Task: estimate the PBE result for MgZnSi₂N₄ (No. 7) (applied [010]–[001] shear of +3.6%).
Answer: average nearest-neighbor distance 1.831 Å, minimum distance from Mg to its nearest neighbors 2.068 Å and longest Mg–X distance (X = first-shell neighbor) 2.130 Å

Task: estimate the PBEsol result for full-Heusler Co₂ZrGa (No. 225).
Answer: average nearest-neighbor distance 2.589 Å, lattice parameter a 5.978 Å and average distance from the Zr site to its 8 nearest neighbors 2.589 Å

Task: estimate the PBE result for ScBN₂ (No. 156) (with the lattice vectors of AlBN₂).
Answer: average nearest-neighbor distance 1.609 Å and average distance from the Sc site to its 4 nearest neighbors 1.905 Å

Task: estimate the PBEsol result for Co8Si3Ge (Pm) (-3% uniaxial strain along [010], other dimensions held).
Answer: average nearest-neighbor distance 2.263 Å, minimum distance from Ge to its nearest neighbors 2.284 Å and longest Ge–X distance (X = first-shell neighbor) 2.547 Å

Task: estimate the PBE result for TiV2NbO8 (Cmm2) (+4.5% shear strain between [001] and [100]).
Answer: average nearest-neighbor distance 1.915 Å, minimum distance from Ti to its nearest neighbors 1.910 Å and longest Ti–X distance (X = first-shell neighbor) 2.140 Å

Task: estimate the r2SCAN result for Nb₄CN₃ (No. 65) (applied [001]–[010] shear of +3.38%).
Answer: average nearest-neighbor distance 2.180 Å, minimum distance from Nb to its nearest neighbors 2.139 Å and longest Nb–X distance (X = first-shell neighbor) 2.296 Å

Task: estimate the PBE result for ScInGa₂N₄ (No. 6) (uniaxial strain ∥ [100]: +4.5%, transverse dimensions constant).
Answer: average nearest-neighbor distance 2.034 Å, minimum distance from Ga to its nearest neighbors 1.976 Å and longest Ga–X distance (X = first-shell neighbor) 2.068 Å

Task: estimate the LDA result for a nanosheet of ScSbSe₂Te (isotropic in-plane strain of +0.5%).
Answer: average nearest-neighbor distance 2.767 Å, thickness between the outermost atoms 6.629 Å, minimum distance from Sc to its nearest neighbors 2.780 Å and longest Sc–X distance (X = first-shell neighbor) 2.797 Å